formula & symmetry & method & result \\
\hline
SnAu4Ba2Sb3 & P-4m2, No. 115 & r²SCAN+rVV10 & interband contribution to ε_2 at 0.5 eV 73; interband contribution to ε_2 at 0.75 eV 33; interband contribution to ε_2 at 1 eV 22; interband contribution to ε_2 at 1.25 eV 13; interband contribution to ε_2 at 1.5 eV 13; interband contribution to ε_2 at 2 eV 16 \\
ZnPt2Y3 & P4/mmm, No. 123 & r2SCAN & interband contribution to ε_2 at 3 eV 7.6; interband contribution to ε_2 at 5 eV 11 \\
CoTaLa & P4/nmm, No. 129 & r2SCAN & interband contribution to ε_2 at 0.5 eV 30; interband contribution to ε_2 at 0.75 eV 15; interband contribution to ε_2 at 1 eV 15; interband contribution to ε_2 at 1.25 eV 23; interband contribution to ε_2 at 1.5 eV 27; interband contribution to ε_2 at 2 eV 22 \\
SrZnBi2 & I4/mmm & r²SCAN+rVV10 & interband contribution to ε_2 at 0.5 eV 23; interband contribution to ε_2 at 0.75 eV 13; interband contribution to ε_2 at 1 eV 5.2; interband contribution to ε_2 at 1.25 eV 3.2; interband contribution to ε_2 at 1.5 eV 4.3; interband contribution to ε_2 at 2 eV 9.1 \\
Zn4Au2Sr & P42/mnm, No. 136 & r2SCAN & interband contribution to ε_2 at 3 eV 11; interband contribution to ε_2 at 5 eV 3.4 \\
Sr8P5Se & I-4 & r²SCAN+rVV10 & interband contribution to ε_2 at 3 eV 9.8; interband contribution to ε_2 at 5 eV 7.7 \\
ordered Ta0.5Nb0.5C & R3m, No. 160 & r2SCAN & interband contribution to ε_2 at 0.5 eV 7.1; interband contribution to ε_2 at 0.75 eV 8.7; interband contribution to ε_2 at 1 eV 15; interband contribution to ε_2 at 1.25 eV 24; interband contribution to ε_2 at 1.5 eV 40; interband contribution to ε_2 at 2 eV 32 \\
Ga2Rh2YLa & P-3m1, No. 164 & r2SCAN & interband contribution to ε_2 at 3 eV 12; interband contribution to ε_2 at 5 eV 4.2 \\
Co2TaB2 & I4/mmm, No. 139 & r2SCAN & interband contribution to ε_2 at 0.5 eV 61; interband contribution to ε_2 at 0.75 eV 32; interband contribution to ε_2 at 1 eV 24; interband contribution to ε_2 at 1.25 eV 27; interband contribution to ε_2 at 1.5 eV 24; interband contribution to ε_2 at 2 eV 22 \\
Pt8MgSr3 & R3m, No. 160 & r2SCAN & interband contribution to ε_2 at 0.5 eV 65; interband contribution to ε_2 at 0.75 eV 39; interband contribution to ε_2 at 1 eV 23; interband contribution to ε_2 at 1.25 eV 29; interband contribution to ε_2 at 1.5 eV 31; interband contribution to ε_2 at 2 eV 19 \\
CuAgAuGa & F-43m & r2SCAN & interband contribution to ε_2 at 3 eV 13; interband contribution to ε_2 at 5 eV 5.3 \\
Al11RuMg & C2/m, No. 12 & r2SCAN & interband contribution to ε_2 at 0.5 eV 149; interband contribution to ε_2 at 0.75 eV 91; interband contribution to ε_2 at 1 eV 73; interband contribution to ε_2 at 1.25 eV 59; interband contribution to ε_2 at 1.5 eV 45; interband contribution to ε_2 at 2 eV 35 \\
Mg23Th6 & Fm-3m, No. 225 & r2SCAN & interband contribution to ε_2 at 0.5 eV 79; interband contribution to ε_2 at 0.75 eV 83; interband contribution to ε_2 at 1 eV 62; interband contribution to ε_2 at 1.25 eV 53; interband contribution to ε_2 at 1.5 eV 49; interband contribution to ε_2 at 2 eV 20 \\
Yb & P63/mmc, No. 194 & r2SCAN & interband contribution to ε_2 at 3 eV 7.5; interband contribution to ε_2 at 5 eV 1.4 \\
C18H8N4Se2Te2 & P-1 & r²SCAN+rVV10 & interband contribution to ε_2 at 0.5 eV 2.5; interband contribution to ε_2 at 0.75 eV 0.80; interband contribution to ε_2 at 1 eV 0.55; interband contribution to ε_2 at 1.25 eV 1.2; interband contribution to ε_2 at 1.5 eV 7.6; interband contribution to ε_2 at 2 eV 1.2 \\
SrMgZn & P4/nmm & r2SCAN & interband contribution to ε_2 at 3 eV 6.0; interband contribution to ε_2 at 5 eV 2.5 \\
Ga2Ir2MgCa & P-3m1, No. 164 & r2SCAN & interband contribution to ε_2 at 0.5 eV 31; interband contribution to ε_2 at 0.75 eV 26; interband contribution to ε_2 at 1 eV 25; interband contribution to ε_2 at 1.25 eV 24; interband contribution to ε_2 at 1.5 eV 29; interband contribution to ε_2 at 2 eV 15 \\
Ti & R-3m, No. 166 & r2SCAN & interband contribution to ε_2 at 3 eV 16; interband contribution to ε_2 at 5 eV 5.1 \\
Ga2AuCu6 & Immm, No. 71 & r2SCAN & interband contribution to ε_2 at 0.5 eV 62; interband contribution to ε_2 at 0.75 eV 48; interband contribution to ε_2 at 1 eV 54; interband contribution to ε_2 at 1.25 eV 39; interband contribution to ε_2 at 1.5 eV 22; interband contribution to ε_2 at 2 eV 9.6 \\
Zn2Rh2B & P4/mbm, No. 127 & r2SCAN & interband contribution to ε_2 at 3 eV 12; interband contribution to ε_2 at 5 eV 9.2 \\
CaSnSb & Cmcm & r²SCAN+rVV10 & interband contribution to ε_2 at 3 eV 6.6; interband contribution to ε_2 at 5 eV 6.1 \\
SrPt5Al2 & Immm & r2SCAN & interband contribution to ε_2 at 0.5 eV 34; interband contribution to ε_2 at 0.75 eV 28; interband contribution to ε_2 at 1 eV 30; interband contribution to ε_2 at 1.25 eV 26; interband contribution to ε_2 at 1.5 eV 22; interband contribution to ε_2 at 2 eV 24 \\
ScSr2O4 & I4/mmm, No. 139 & r2SCAN & interband contribution to ε_2 at 0.5 eV 8.5; interband contribution to ε_2 at 0.75 eV 7.4; interband contribution to ε_2 at 1 eV 5.6; interband contribution to ε_2 at 1.25 eV 3.0; interband contribution to ε_2 at 1.5 eV 1.4; interband contribution to ε_2 at 2 eV 0.34 \\
Sc5Se8 & C2/m, No. 12 & r²SCAN+rVV10 & interband contribution to ε_2 at 3 eV 9.1; interband contribution to ε_2 at 5 eV 8.0 \\
Zr2NiPd3Al2 & P3m1 & r2SCAN & interband contribution to ε_2 at 0.5 eV 38; interband contribution to ε_2 at 0.75 eV 28; interband contribution to ε_2 at 1 eV 24; interband contribution to ε_2 at 1.25 eV 15; interband contribution to ε_2 at 1.5 eV 12; interband contribution to ε_2 at 2 eV 13 \\
In3Mg2Li & Cmmm, No. 65 & r2SCAN & interband contribution to ε_2 at 0.5 eV 52; interband contribution to ε_2 at 0.75 eV 19; interband contribution to ε_2 at 1 eV 13; interband contribution to ε_2 at 1.25 eV 26; interband contribution to ε_2 at 1.5 eV 22; interband contribution to ε_2 at 2 eV 17 \\
GaPd5La2 & I4mm, No. 107 & r2SCAN & interband contribution to ε_2 at 3 eV 11; interband contribution to ε_2 at 5 eV 8.5 \\
Rh5PtZn6 & Cmmm & r2SCAN & interband contribution to ε_2 at 0.5 eV 32; interband contribution to ε_2 at 0.75 eV 18; interband contribution to ε_2 at 1 eV 15; interband contribution to ε_2 at 1.25 eV 12; interband contribution to ε_2 at 1.5 eV 11; interband contribution to ε_2 at 2 eV 14 \\
Pd2IrY3 & Cmmm, No. 65 & r2SCAN & interband contribution to ε_2 at 0.5 eV 51; interband contribution to ε_2 at 0.75 eV 25; interband contribution to ε_2 at 1 eV 19; interband contribution to ε_2 at 1.25 eV 18; interband contribution to ε_2 at 1.5 eV 14; interband contribution to ε_2 at 2 eV 9.1 \\
NiCo4Zr & F-43m, No. 216 & r2SCAN & interband contribution to ε_2 at 0.5 eV 86; interband contribution to ε_2 at 0.75 eV 59; interband contribution to ε_2 at 1 eV 68; interband contribution to ε_2 at 1.25 eV 45; interband contribution to ε_2 at 1.5 eV 32; interband contribution to ε_2 at 2 eV 24 \\
ordered CaAg2Ga0.5Al1.5 & P-4m2, No. 115 & r2SCAN & interband contribution to ε_2 at 3 eV 3.5; interband contribution to ε_2 at 5 eV 4.7 \\
Ru6VTi5 & Immm, No. 71 & r2SCAN & interband contribution to ε_2 at 0.5 eV 29; interband contribution to ε_2 at 0.75 eV 28; interband contribution to ε_2 at 1 eV 21; interband contribution to ε_2 at 1.25 eV 21; interband contribution to ε_2 at 1.5 eV 23; interband contribution to ε_2 at 2 eV 39 \\